Calculations on K3TeO3F3 in #146 (biaxially strained by +3% in the (0001) plane) with hybrid DFT (HSE06) yield a relative change in the (0001) interplanar spacing of -3.297 %.
Calculations on Hf2NbMo3 in R-3m (+2% biaxial strain in the (0001) plane) with DFT (r2SCAN) yield a relative change in the (0001) interplanar spacing of -1.813 %.
With r2SCAN+D3(BJ), we obtain for TiSTe in P3m1 (+2.4% biaxial strain in the (0001) plane) a relative change in the (0001) interplanar spacing of -1.415 %.
With r2SCAN+rVV10, we obtain for B3N2As in R32 (-2.25% biaxial strain in the (0001) plane) a relative change in the (0001) interplanar spacing of 1.107 %.
With DFT (r2SCAN), we obtain for Sc3IrO6 in R-3 (-0.5% biaxial strain in the (0001) plane) a relative change in the (0001) interplanar spacing of 0.632 %.
Calculations on Ca2PdCuP2 in #187 (biaxially strained by -1% in the (0001) plane) with DFT (r2SCAN) yield a relative change in the (0001) interplanar spacing of 0.652 %.
Calculations on beta-indium(II) selenide (biaxially strained by +1% in the (0001) plane) with r2SCAN+D3(BJ) yield a relative change in the (0001) interplanar spacing of -0.693 %.
With HSE06+D3, we obtain for tungsten(IV) sulfide in #187 (biaxially strained by +0.75% in the (0001) plane) a relative change in the (0001) interplanar spacing of -0.337 %.
Calculations on caesium hexafluoromanganate(IV) in #164 (biaxially strained by -1% in the (0001) plane) with DFT (PBEsol) yield a relative change in the (0001) interplanar spacing of 1.024 %.
With r2SCAN+D3(BJ), we obtain for Ge3SSe3Te2 in P3m1 (-3.6% biaxial strain in the (0001) plane) a relative change in the (0001) interplanar spacing of 3.406 %.
Calculations on ordered In0.75Ga0.25Te0.5Se0.5 in #160 (biaxially strained by +1.2% in the (0001) plane) with HSE06+D3 yield a relative change in the (0001) interplanar spacing of -1.384 %.
Calculations on Ti2CoNiSi2 in R3m (+1% biaxial strain in the (0001) plane) with DFT (r2SCAN) yield a relative change in the (0001) interplanar spacing of -1.123 %.